Relaxed structures from a DFT study of SiH3CH3 adsorbed on Co/Si-terminated CoSi(100) precovered with 8.5 Cl per nm²

They can include metastable forms and reference structures, such as a clean host or a free molecule. Learned potentials proposed many of the starting structures, and made any amorphous part.

A slab (CCl10Co48H6Si49), relaxed in rev-vdW-DF2 with the first 48 atoms held:
114
Lattice="12.4992 0 0 -3.1248 9.3744 0 0 0 27.5" pbc="T T F"
Co 0 2.219 6
Co 6.25 2.219 6
Co 3.125 5.344 6
Co 9.374 5.344 6
Co 0 8.469 6
Co 6.25 8.469 6
Si 0.983 0 6.055
Si 7.232 0 6.055
Si 4.107 3.125 6.055
Si 10.357 3.125 6.055
Si 0.983 6.25 6.055
Si 7.232 6.25 6.055
Si 4.687 0.58 6.874
Si 10.937 0.58 6.874
Co 2.468 1.562 6.929
Co 8.718 1.562 6.929
Si 1.562 3.704 6.874
Si 7.812 3.704 6.874
Co -0.657 4.687 6.929
Co 5.593 4.687 6.929
Si -1.562 6.829 6.874
Si 4.687 6.829 6.874
Co 2.468 7.812 6.929
Co 8.718 7.812 6.929
Co 4.687 2.468 8.21
Co 10.937 2.468 8.21
Co 1.562 5.593 8.21
Co 7.812 5.593 8.21
Co -1.562 8.718 8.21
Co 4.687 8.718 8.21
Si 0.58 1.562 8.264
Si 6.829 1.562 8.264
Si 3.704 4.687 8.264
Si 9.954 4.687 8.264
Si 0.58 7.812 8.264
Si 6.829 7.812 8.264
Co 5.344 0 9.138
Co 11.594 0 9.138
Si 3.125 0.983 9.084
Si 9.374 0.983 9.084
Co 2.219 3.125 9.138
Co 8.469 3.125 9.138
Si 0 4.107 9.084
Si 6.25 4.107 9.084
Co -0.906 6.25 9.138
Co 5.344 6.25 9.138
Si 3.125 7.232 9.084
Si 9.374 7.232 9.084
Co 0.006 2.207 10.41
Co 6.255 2.207 10.409
Co 3.148 5.361 10.405
Co 9.398 5.362 10.404
Co -0.001 8.463 10.439
Co 6.249 8.464 10.439
Si 4.106 3.098 10.472
Si 10.356 3.098 10.473
Si 0.989 6.26 10.469
Si 7.239 6.261 10.469
Si -2.142 9.351 10.537
Si 4.107 9.351 10.536
Co 2.481 1.533 11.311
Co 8.731 1.533 11.311
Si 1.585 3.667 11.287
Si 7.834 3.667 11.285
Co -0.641 4.626 11.3
Co 5.608 4.626 11.3
Si -1.53 6.793 11.327
Si 4.72 6.792 11.327
Si 4.636 0.551 11.367
Si 10.886 0.551 11.369
Co 2.508 7.794 11.359
Co 8.758 7.795 11.359
Co 1.578 5.58 12.521
Co 7.827 5.58 12.52
Co 4.75 2.491 12.586
Co 11.002 2.492 12.589
Si 0.631 1.537 12.728
Si 6.88 1.538 12.725
Si 3.688 4.7 12.716
Si 9.938 4.701 12.714
Co -1.6 8.602 12.729
Co 4.649 8.602 12.726
Si 0.622 7.748 12.774
Si 6.871 7.748 12.775
Co 2.251 3.077 13.434
Co 8.501 3.079 13.43
Co -0.88 6.109 13.408
Co 5.37 6.108 13.409
Co 2.228 9.307 13.436
Co 8.477 9.307 13.438
Si 0.136 3.995 13.511
Si 6.386 3.993 13.508
Si 3.145 7.061 13.676
Si 9.393 7.061 13.674
Si 3.658 1.453 14.29
Si 9.912 1.459 14.294
Cl -0.933 9.257 14.875
Cl 5.309 9.27 14.866
Cl -0.525 4.893 15.415
Cl 5.721 4.876 15.412
Cl 5.189 0.676 15.663
Cl 11.437 0.659 15.666
Cl 2.692 2.95 15.691
Cl 8.949 2.954 15.686
Cl 2.762 6.743 15.732
Cl 9.002 6.731 15.726
H 6.203 7.36 17.058
H 3.944 9.246 17.993
C 6.037 7.416 18.143
H 9.285 0.82 18.182
H 5.375 6.585 18.43
H 7.007 7.267 18.64
Si 5.286 9.066 18.626
H 5.119 9.162 20.107

A slab (CCl10Co48H6Si49), relaxed in rev-vdW-DF2 with the first 48 atoms held:
114
Lattice="12.4992 0 0 -3.1248 9.3744 0 0 0 27.5" pbc="T T F"
Co 0 2.219 6
Co 6.25 2.219 6
Co 3.125 5.344 6
Co 9.374 5.344 6
Co 0 8.469 6
Co 6.25 8.469 6
Si 0.983 0 6.055
Si 7.232 0 6.055
Si 4.107 3.125 6.055
Si 10.357 3.125 6.055
Si 0.983 6.25 6.055
Si 7.232 6.25 6.055
Si 4.687 0.58 6.874
Si 10.937 0.58 6.874
Co 2.468 1.562 6.929
Co 8.718 1.562 6.929
Si 1.562 3.704 6.874
Si 7.812 3.704 6.874
Co -0.657 4.687 6.929
Co 5.593 4.687 6.929
Si -1.562 6.829 6.874
Si 4.687 6.829 6.874
Co 2.468 7.812 6.929
Co 8.718 7.812 6.929
Co 4.687 2.468 8.21
Co 10.937 2.468 8.21
Co 1.562 5.593 8.21
Co 7.812 5.593 8.21
Co -1.562 8.718 8.21
Co 4.687 8.718 8.21
Si 0.58 1.562 8.264
Si 6.829 1.562 8.264
Si 3.704 4.687 8.264
Si 9.954 4.687 8.264
Si 0.58 7.812 8.264
Si 6.829 7.812 8.264
Co 5.344 0 9.138
Co 11.594 0 9.138
Si 3.125 0.983 9.084
Si 9.374 0.983 9.084
Co 2.219 3.125 9.138
Co 8.469 3.125 9.138
Si 0 4.107 9.084
Si 6.25 4.107 9.084
Co -0.906 6.25 9.138
Co 5.344 6.25 9.138
Si 3.125 7.232 9.084
Si 9.374 7.232 9.084
Co 0.019 2.229 10.403
Co 6.261 2.241 10.412
Co 3.12 5.332 10.435
Co 9.374 5.34 10.427
Co -0.002 8.453 10.428
Co 6.255 8.465 10.407
Si 7.221 0.01 10.451
Si 4.106 3.108 10.496
Si 10.366 3.132 10.46
Si 0.986 6.232 10.535
Si 7.231 6.221 10.522
Si -2.133 9.363 10.487
Si 10.958 0.539 11.284
Co 2.483 1.528 11.297
Co 8.718 1.551 11.298
Si 1.587 3.681 11.32
Si 7.831 3.683 11.305
Si -1.552 6.794 11.31
Si 4.669 6.807 11.297
Si 4.652 0.524 11.359
Co -0.627 4.656 11.35
Co 5.625 4.66 11.373
Co 2.506 7.766 11.359
Co 8.736 7.757 11.363
Co 10.957 2.433 12.517
Co 4.73 8.759 12.515
Co 4.754 2.425 12.584
Co -1.576 8.683 12.63
Si 0.585 1.556 12.703
Si 3.727 4.653 12.743
Co 1.51 5.528 12.731
Co 7.793 5.485 12.731
Si 0.598 7.802 12.715
Si 6.811 7.818 12.688
Si 6.861 1.522 12.806
Si 10.004 4.58 12.785
Co 2.281 3.039 13.39
Co 5.304 6.202 13.409
Si 9.463 0.882 13.484
Co 8.526 2.982 13.452
Co -0.989 6.117 13.458
Co 2.282 9.274 13.468
Co 8.44 9.269 13.46
Si 6.296 3.898 13.633
Si 9.458 7.174 13.551
Si 0.049 3.891 13.653
Si 3.342 7.31 13.733
Si 3.72 1.404 14.291
Cl 2.136 0.013 14.751
H 8.686 3.591 14.819
Cl 1.99 6.149 14.999
Cl 8.163 6.156 14.973
H 9.213 0.59 15.171
Si 8.499 1.999 15.547
Cl 4.975 7.135 15.465
Cl -1.249 6.442 15.599
Cl 8.471 9.33 15.643
Cl 5.058 0.276 15.714
Cl 2.886 2.886 15.67
Cl -0.326 3.392 15.661
Cl 5.985 3.916 15.748
H 7.19 1.375 15.807
C 9.338 2.526 17.138
H 9.598 3.592 17.13
H 10.253 1.941 17.301
H 8.634 2.326 17.96

A slab (CCl10Co48H6Si49), relaxed in rev-vdW-DF2 with the first 48 atoms held:
114
Lattice="12.4992 0 0 -3.1248 9.3744 0 0 0 27.5" pbc="T T F"
Co 0 2.219 6
Co 6.25 2.219 6
Co 3.125 5.344 6
Co 9.374 5.344 6
Co 0 8.469 6
Co 6.25 8.469 6
Si 0.983 0 6.055
Si 7.232 0 6.055
Si 4.107 3.125 6.055
Si 10.357 3.125 6.055
Si 0.983 6.25 6.055
Si 7.232 6.25 6.055
Si 4.687 0.58 6.874
Si 10.937 0.58 6.874
Co 2.468 1.562 6.929
Co 8.718 1.562 6.929
Si 1.562 3.704 6.874
Si 7.812 3.704 6.874
Co -0.657 4.687 6.929
Co 5.593 4.687 6.929
Si -1.562 6.829 6.874
Si 4.687 6.829 6.874
Co 2.468 7.812 6.929
Co 8.718 7.812 6.929
Co 4.687 2.468 8.21
Co 10.937 2.468 8.21
Co 1.562 5.593 8.21
Co 7.812 5.593 8.21
Co -1.562 8.718 8.21
Co 4.687 8.718 8.21
Si 0.58 1.562 8.264
Si 6.829 1.562 8.264
Si 3.704 4.687 8.264
Si 9.954 4.687 8.264
Si 0.58 7.812 8.264
Si 6.829 7.812 8.264
Co 5.344 0 9.138
Co 11.594 0 9.138
Si 3.125 0.983 9.084
Si 9.374 0.983 9.084
Co 2.219 3.125 9.138
Co 8.469 3.125 9.138
Si 0 4.107 9.084
Si 6.25 4.107 9.084
Co -0.906 6.25 9.138
Co 5.344 6.25 9.138
Si 3.125 7.232 9.084
Si 9.374 7.232 9.084
Co 0.005 2.207 10.409
Co 6.255 2.207 10.41
Co 3.148 5.361 10.404
Co 9.398 5.361 10.405
Co -0.001 8.463 10.439
Co 6.249 8.463 10.439
Si 4.106 3.098 10.473
Si 10.355 3.098 10.472
Si 0.989 6.261 10.469
Si 7.239 6.26 10.469
Si -2.142 9.351 10.536
Si 4.107 9.351 10.537
Co 2.481 1.533 11.311
Co 8.731 1.533 11.311
Si 1.585 3.667 11.285
Si 7.834 3.667 11.287
Co -0.642 4.626 11.3
Co 5.608 4.626 11.3
Si -1.53 6.792 11.327
Si 4.72 6.793 11.327
Si 4.636 0.551 11.369
Si 10.885 0.55 11.367
Co 2.509 7.794 11.359
Co 8.758 7.794 11.359
Co 1.578 5.58 12.52
Co 7.828 5.58 12.521
Co 4.752 2.492 12.589
Co 11 2.491 12.586
Si 0.63 1.538 12.725
Si 6.881 1.537 12.728
Si 3.689 4.701 12.715
Si 9.938 4.7 12.716
Co -1.601 8.602 12.726
Co 4.649 8.602 12.729
Si 0.622 7.748 12.775
Si 6.872 7.748 12.773
Co 2.251 3.079 13.43
Co 8.5 3.077 13.434
Co -0.88 6.108 13.409
Co 5.369 6.109 13.409
Co 2.227 9.307 13.437
Co 8.477 9.307 13.436
Si 0.136 3.993 13.508
Si 6.385 3.995 13.511
Si 3.143 7.061 13.674
Si 9.394 7.061 13.676
Si 3.663 1.459 14.293
Si 9.908 1.452 14.29
Cl -0.94 9.269 14.866
Cl 5.317 9.256 14.876
Cl -0.528 4.877 15.412
Cl 5.724 4.893 15.415
Cl 5.187 0.659 15.666
Cl 11.439 0.675 15.663
Cl 8.941 2.95 15.69
Cl 2.698 2.952 15.687
Cl 2.751 6.731 15.726
Cl 9.01 6.743 15.731
H -0.038 7.379 17.073
H -2.253 9.336 17.973
H 3.116 0.816 18.245
C -0.241 7.419 18.152
H -0.947 6.612 18.397
Si -0.94 9.09 18.643
H 0.704 7.22 18.679
H -1.149 9.168 20.119

A slab (CCl10Co48H6Si49), relaxed in rev-vdW-DF2 with the first 48 atoms held:
114
Lattice="12.4992 0 0 -3.1248 9.3744 0 0 0 27.5" pbc="T T F"
Co 0 2.219 6
Co 6.25 2.219 6
Co 3.125 5.344 6
Co 9.374 5.344 6
Co 0 8.469 6
Co 6.25 8.469 6
Si 0.983 0 6.055
Si 7.232 0 6.055
Si 4.107 3.125 6.055
Si 10.357 3.125 6.055
Si 0.983 6.25 6.055
Si 7.232 6.25 6.055
Si 4.687 0.58 6.874
Si 10.937 0.58 6.874
Co 2.468 1.562 6.929
Co 8.718 1.562 6.929
Si 1.562 3.704 6.874
Si 7.812 3.704 6.874
Co -0.657 4.687 6.929
Co 5.593 4.687 6.929
Si -1.562 6.829 6.874
Si 4.687 6.829 6.874
Co 2.468 7.812 6.929
Co 8.718 7.812 6.929
Co 4.687 2.468 8.21
Co 10.937 2.468 8.21
Co 1.562 5.593 8.21
Co 7.812 5.593 8.21
Co -1.562 8.718 8.21
Co 4.687 8.718 8.21
Si 0.58 1.562 8.264
Si 6.829 1.562 8.264
Si 3.704 4.687 8.264
Si 9.954 4.687 8.264
Si 0.58 7.812 8.264
Si 6.829 7.812 8.264
Co 5.344 0 9.138
Co 11.594 0 9.138
Si 3.125 0.983 9.084
Si 9.374 0.983 9.084
Co 2.219 3.125 9.138
Co 8.469 3.125 9.138
Si 0 4.107 9.084
Si 6.25 4.107 9.084
Co -0.906 6.25 9.138
Co 5.344 6.25 9.138
Si 3.125 7.232 9.084
Si 9.374 7.232 9.084
Co 0.009 2.192 10.421
Co 6.245 2.219 10.428
Co 3.13 5.332 10.423
Co 9.383 5.362 10.415
Co -0.001 8.463 10.415
Co 6.256 8.472 10.423
Si 7.228 0.001 10.474
Si 4.119 3.118 10.51
Si 10.356 3.122 10.459
Si 0.997 6.231 10.495
Si 7.227 6.255 10.483
Si -2.14 9.35 10.517
Si 4.717 0.557 11.299
Si 10.936 0.552 11.31
Co 8.732 1.553 11.325
Si 1.593 3.656 11.302
Si 7.761 3.663 11.349
Co -0.623 4.633 11.3
Co 5.622 4.68 11.305
Si -1.531 6.817 11.287
Co 2.493 7.783 11.29
Co 2.502 1.512 11.351
Si 4.654 6.779 11.368
Co 8.729 7.811 11.41
Co 10.941 2.451 12.549
Co 1.555 5.507 12.633
Co 7.861 5.555 12.568
Co 4.713 8.718 12.562
Si 0.566 1.515 12.719
Co 4.681 2.436 12.67
Si 9.96 4.63 12.705
Si 3.772 4.673 12.698
Si 0.645 7.75 12.685
Si 6.824 7.801 12.728
Co -1.542 8.679 12.701
Si 6.866 1.575 12.781
Co -0.928 6.136 13.359
Co 2.238 9.3 13.403
Si 3.239 0.88 13.527
Si 9.351 0.851 13.543
Co 2.15 2.96 13.474
Co 8.569 3.028 13.527
Si 0.047 3.962 13.493
Co 5.45 6.201 13.501
Si 9.473 7.003 13.484
Co 11.522 0.02 13.6
Si 3.613 7.646 14.22
Si 6.896 4.475 14.321
H 9.306 3.545 14.731
Cl 5.193 3.186 14.838
Cl 2.201 6.098 14.797
Cl -0.932 9.122 15.064
H 9.004 0.61 15.233
Cl 11.707 1.383 15.315
Cl -0.73 4.924 15.366
Cl 8.695 7.631 15.379
Si 8.527 2.131 15.652
Cl 2.143 2.991 15.651
Cl 5.126 6.972 15.675
Cl 2.528 9.079 15.676
H 7.151 1.751 16.041
Cl 7.374 4.82 16.384
H 10.323 3.183 17.081
C 9.512 2.458 17.219
H 9.942 1.514 17.581
H 8.804 2.84 17.969

A slab (CCl10Co48H6Si49), relaxed in rev-vdW-DF2 with the first 48 atoms held:
114
Lattice="12.4992 0 0 -3.1248 9.3744 0 0 0 27.5" pbc="T T F"
Co 0 2.219 6
Co 6.25 2.219 6
Co 3.125 5.344 6
Co 9.374 5.344 6
Co 0 8.469 6
Co 6.25 8.469 6
Si 0.983 0 6.055
Si 7.232 0 6.055
Si 4.107 3.125 6.055
Si 10.357 3.125 6.055
Si 0.983 6.25 6.055
Si 7.232 6.25 6.055
Si 4.687 0.58 6.874
Si 10.937 0.58 6.874
Co 2.468 1.562 6.929
Co 8.718 1.562 6.929
Si 1.562 3.704 6.874
Si 7.812 3.704 6.874
Co -0.657 4.687 6.929
Co 5.593 4.687 6.929
Si -1.562 6.829 6.874
Si 4.687 6.829 6.874
Co 2.468 7.812 6.929
Co 8.718 7.812 6.929
Co 4.687 2.468 8.21
Co 10.937 2.468 8.21
Co 1.562 5.593 8.21
Co 7.812 5.593 8.21
Co -1.562 8.718 8.21
Co 4.687 8.718 8.21
Si 0.58 1.562 8.264
Si 6.829 1.562 8.264
Si 3.704 4.687 8.264
Si 9.954 4.687 8.264
Si 0.58 7.812 8.264
Si 6.829 7.812 8.264
Co 5.344 0 9.138
Co 11.594 0 9.138
Si 3.125 0.983 9.084
Si 9.374 0.983 9.084
Co 2.219 3.125 9.138
Co 8.469 3.125 9.138
Si 0 4.107 9.084
Si 6.25 4.107 9.084
Co -0.906 6.25 9.138
Co 5.344 6.25 9.138
Si 3.125 7.232 9.084
Si 9.374 7.232 9.084
Co 0.006 2.207 10.41
Co 6.255 2.207 10.409
Co 3.148 5.361 10.404
Co 9.398 5.361 10.404
Co -0.001 8.463 10.439
Co 6.249 8.463 10.439
Si 4.106 3.098 10.473
Si 10.356 3.098 10.473
Si 0.99 6.26 10.469
Si 7.239 6.261 10.469
Si -2.142 9.351 10.538
Si 4.107 9.351 10.535
Co 2.481 1.533 11.312
Co 8.731 1.534 11.311
Si 1.585 3.666 11.287
Si 7.835 3.667 11.286
Co -0.641 4.627 11.299
Co 5.608 4.626 11.301
Si -1.53 6.793 11.327
Si 4.72 6.792 11.327
Si 4.636 0.551 11.367
Si 10.886 0.551 11.369
Co 2.508 7.794 11.359
Co 8.759 7.794 11.36
Co 1.579 5.58 12.521
Co 7.827 5.58 12.521
Co 4.751 2.491 12.586
Co 11.002 2.493 12.587
Si 0.631 1.537 12.728
Si 6.879 1.539 12.724
Si 3.688 4.7 12.716
Si 9.938 4.701 12.715
Co -1.6 8.602 12.729
Co 4.646 8.601 12.723
Si 0.622 7.748 12.774
Si 6.871 7.748 12.774
Co 2.251 3.077 13.433
Co 8.501 3.078 13.431
Co -0.879 6.109 13.408
Co 5.369 6.11 13.411
Co 2.227 9.308 13.436
Co 8.477 9.307 13.437
Si 0.136 3.995 13.511
Si 6.385 3.993 13.51
Si 3.142 7.061 13.676
Si 9.394 7.061 13.675
Si 3.657 1.451 14.288
Si 9.91 1.454 14.285
Cl -0.934 9.256 14.877
Cl 5.307 9.264 14.854
Cl -0.526 4.891 15.415
Cl 5.723 4.878 15.411
Cl 5.192 0.674 15.665
Cl 11.427 0.66 15.67
Cl 2.695 2.949 15.69
Cl 8.943 2.95 15.691
Cl 2.757 6.738 15.731
Cl 9.007 6.734 15.724
H 6.134 7.342 17.172
H 8.049 0.757 17.782
H 3.703 8.891 18.154
Si 5.997 7.993 18.509
C 4.665 9.317 18.475
H 7.32 8.583 18.875
H 7.651 0.382 19.474
H 5.658 6.937 19.509

A slab (CCl10Co48H6Si49), relaxed in rev-vdW-DF2 with the first 48 atoms held:
114
Lattice="12.4992 0 0 -3.1248 9.3744 0 0 0 25" pbc="T T F"
Co 0 2.219 6
Co 6.25 2.219 6
Co 3.125 5.344 6
Co 9.374 5.344 6
Co 0 8.469 6
Co 6.25 8.469 6
Si 0.983 0 6.055
Si 7.232 0 6.055
Si 4.107 3.125 6.055
Si 10.357 3.125 6.055
Si 0.983 6.25 6.055
Si 7.232 6.25 6.055
Si 4.687 0.58 6.874
Si 10.937 0.58 6.874
Co 2.468 1.562 6.929
Co 8.718 1.562 6.929
Si 1.562 3.704 6.874
Si 7.812 3.704 6.874
Co -0.657 4.687 6.929
Co 5.593 4.687 6.929
Si -1.562 6.829 6.874
Si 4.687 6.829 6.874
Co 2.468 7.812 6.929
Co 8.718 7.812 6.929
Co 4.687 2.468 8.21
Co 10.937 2.468 8.21
Co 1.562 5.593 8.21
Co 7.812 5.593 8.21
Co -1.562 8.718 8.21
Co 4.687 8.718 8.21
Si 0.58 1.562 8.264
Si 6.829 1.562 8.264
Si 3.704 4.687 8.264
Si 9.954 4.687 8.264
Si 0.58 7.812 8.264
Si 6.829 7.812 8.264
Co 5.344 0 9.139
Co 11.594 0 9.139
Si 3.125 0.983 9.084
Si 9.374 0.983 9.084
Co 2.219 3.125 9.139
Co 8.469 3.125 9.139
Si 0 4.107 9.084
Si 6.25 4.107 9.084
Co -0.906 6.25 9.139
Co 5.344 6.25 9.139
Si 3.125 7.232 9.084
Si 9.374 7.232 9.084
Co 0.005 2.224 10.405
Co 6.26 2.209 10.403
Co 3.135 5.361 10.41
Co 9.416 5.361 10.412
Co -0.002 8.46 10.441
Co 6.247 8.458 10.433
Si 4.102 3.098 10.471
Si 10.358 3.114 10.48
Si 0.983 6.255 10.491
Si 7.246 6.25 10.462
Si 4.106 9.348 10.526
Si -2.144 9.358 10.532
Co 2.478 1.535 11.309
Co 8.73 1.529 11.302
Si 1.571 3.678 11.303
Si 7.851 3.661 11.286
Co -0.644 4.645 11.345
Co 5.615 4.62 11.293
Si -1.523 6.792 11.347
Si 4.721 6.786 11.317
Co 8.759 7.784 11.349
Si 4.633 0.545 11.364
Si 10.886 0.547 11.35
Co 2.5 7.79 11.357
Co 7.846 5.563 12.507
Co 4.772 2.486 12.57
Co 10.988 2.468 12.569
Co 1.572 5.585 12.57
Si 6.884 1.527 12.71
Si 0.612 1.585 12.715
Si 3.699 4.712 12.703
Si 6.871 7.751 12.75
Co -1.596 8.623 12.706
Co 4.639 8.592 12.705
Si 9.97 4.679 12.795
Si 0.623 7.758 12.811
Co 8.507 3.046 13.437
Co 2.296 3.092 13.401
Co 5.396 6.101 13.391
Co 2.23 9.296 13.434
Co 8.468 9.3 13.418
Si 6.398 3.981 13.494
Co -0.872 6.133 13.484
Si 9.394 7.069 13.627
Si 0.137 4.014 13.657
Si 3.143 7.061 13.652
Si 9.873 1.369 14.248
Si 3.716 1.474 14.282
Cl 2.124 0.023 14.813
Cl 5.262 9.203 14.841
H -0.747 6.43 15.302
Cl 5.77 4.877 15.399
Cl 8.814 6.644 15.624
Cl 11.33 0.463 15.653
Cl 5.184 0.572 15.666
Cl 8.864 2.856 15.692
Cl 2.897 2.995 15.663
Cl -0.302 3.595 15.7
Cl 2.994 6.775 15.74
Si -0.479 6.498 16.859
H 0.86 5.901 17.051
H -0.426 7.958 17.15
H 10.33 4.754 17.505
C -1.752 5.665 17.949
H 9.925 6.347 18.2
H -1.231 5.387 18.88
